DFT results

Calculations on orthorhombic Cu6Sc3InMg2 (Immm, #71) with MS-PBEl (remark: doubtful: it includes the strain energy of another functional's geometry) yield an E_mix (ref. MgScCu2 and InScCu2, both Fm-3m) of 2.098 meV per atom.